Within r²SCAN, Sb substituting for Ge (site 2 of 3) in Sn2Ge3 in C2/m (1 in 18) is found to have a substitution energy E<sub>sub</sub> of 0.4 eV.
The V<sub>Cu</sub><sup>0</sup> defect in Cs<sub>5</sub>CuO<sub>2</sub>Te in P4/mmm (supercell size: 36 atoms, reference: pure elements) was studied in GGA-PBEsol, where its defect formation energy equals 2.1 eV.
Within r²SCAN, the Cr<sub>Bi</sub> defect in α-bismuth ferrite (1 out of 8) is found to have a lattice parameter a of 5.515 Å, a lattice parameter c of 13.82 Å, an average bond length at the dopant site (6 nearest neighbors) of 2.096 Å and a per-atom volume change ΔV/V<sub>0</sub> of -2.570 %.
Within SevenNet-0 (machine-learned potential), YTi<sub>2</sub>Co<sub>2</sub> in I4/mmm (remark: doubtful: it relaxed to a cell whose proportions differ from the given one's by over 8%) is found to have a lowest Γ-point phonon frequency excluding acoustic modes (imaginary reported as negative) of 116.2 cm-1.